Simulation summary

* monoclinic CuAl (11-2)/tetragonal copper aluminum diselenide (101): r2SCAN+rVV10 shortest distance across 2.40 Å, interface dipole -0.0764 eV
* Fm-3m PbTe(110) on C2/c Y2SiO5(20-1), fit 4: r2SCAN+rVV10 with HSE06 band edges valence offset (film less substrate) 3.47 eV, conduction offset (film less substrate) -2.70 eV
* FeNb on an a-HfO2 substrate: r2SCAN with HSE06 band edges (remark: a learned potential made the glass; doubtful) hole barrier 4.15 eV
* Fm-3m Cu(100) on C2/m Ta2Te3(20-1), fit 2: r2SCAN+rVV10 work of separation 1.10 J/m², shortest distance across 2.55 Å, contact potential -0.158 eV
* orthorhombic Ca3VN3 (100) grown on cubic indium oxide (100): r2SCAN+rVV10 with HSE06 band edges valence offset (film less substrate) 2.70 eV, conduction offset (film less substrate) 2.00 eV
* Pnma NdScO3(101) on Fd-3m Ge(100), fit 3: r2SCAN+rVV10 with HSE06 band edges (remark: 4f levels left out) valence offset (film less substrate) -3.16 eV, conduction offset (film less substrate) 2.29 eV
* hexagonal LaGaBi2 (10-10) surface [#191]: r2SCAN+rVV10 surface energy 0.97 J/m²
* hexagonal YGa3 [#194]: r2SCAN work of adhesion to Mg(0001) by r2SCAN 1.68 J/m², energy of the interface with Mg(0001) by r2SCAN 0.10 J/m², wetting ratio with Mg(0001) by r2SCAN 1.376
* cubic titanium carbide (100)/cubic magnesium stannide (110): r2SCAN+rVV10 shortest distance across 2.15 Å, interface dipole 0.977 eV
* cubic barium telluride (100) grown on triclinic CaGe2O5 (100): r2SCAN+rVV10 with HSE06 band edges valence offset (film less substrate) 3.12 eV, conduction offset (film less substrate) 0.499 eV
* hexagonal zirconium monotelluride (10-10)/tetragonal magnesium silicon arsenide (101): r2SCAN+rVV10 (remark: this method failed a lab check: work of separation) work of separation 0.426 J/m²
* tetragonal tungsten disilicide (001) on cubic boron nitride (100): r2SCAN+rVV10 with HSE06 band edges (remark: this method failed a lab check: a barrier's change between two metals on one substrate) electron barrier 3.96 eV, hole barrier 1.83 eV
* tetragonal TiTaC2 [#141]: r2SCAN density 9.86 g/cm³, energy above competing phases -3 meV/atom, cohesive energy 7.87 eV/atom, states at Fermi level 0.27 per eV per atom
* monoclinic Nb2Se3 (10-1)/cubic terbium nitride (100): r2SCAN+rVV10 shortest distance across 2.91 Å, interface dipole 1.28 eV
* cubic gallium arsenide (100) grown on monoclinic lanthanum disilicate (001), fit 2: r2SCAN+rVV10 with HSE06 band edges valence offset (film less substrate) 3.86 eV, conduction offset (film less substrate) -1.79 eV
* hexagonal boron nitride (0001) grown on cubic strontium chloride (111): r2SCAN+rVV10 with HSE06 band edges valence offset (film less substrate) 1.35 eV, conduction offset (film less substrate) 0.220 eV
* tetragonal copper dialuminide (101) on orthorhombic zinc chloride (100): r2SCAN+rVV10 with HSE06 band edges (remark: this method failed a lab check: a barrier's change between two metals on one substrate) electron barrier 2.02 eV, hole barrier 3.55 eV
* orthorhombic platinum monogermanide (101)/orthorhombic tin sesquisulfide (101): r2SCAN+rVV10 shortest distance across 2.40 Å, interface dipole 0.717 eV
* orthorhombic Cu2MgSiS4 (010)/cubic magnesium oxide (100): r2SCAN+rVV10 work of separation 0.318 J/m², shortest distance across 2.88 Å, interface dipole -0.115 eV
* cubic lead telluride (100)/trigonal tellurium (10-10): r2SCAN+rVV10 work of separation 0.367 J/m², shortest distance across 3.36 Å, interface dipole -0.0274 eV
* monoclinic Ba2Bi2O5 (100) grown on orthorhombic Cu2HgSiS4 (010): r2SCAN+rVV10 with HSE06 band edges valence offset (film less substrate) -1.98 eV, conduction offset (film less substrate) -0.893 eV
* cubic copper (111)/cubic PtIn2 (111), fit 2: r2SCAN+rVV10 work of separation 2.12 J/m², shortest distance across 2.46 Å, contact potential 0.682 eV
* R-3m Ge4As2Te7(0001) on I41/amd TbVO4(100): r2SCAN+rVV10 work of separation 0.329 J/m², shortest distance across 3.12 Å, interface dipole -0.143 eV
* trigonal La2O2Se [#164]: r2SCAN+rVV10 density 6.27 g/cm³, energy above competing phases -113 meV/atom, cohesive energy 6.80 eV/atom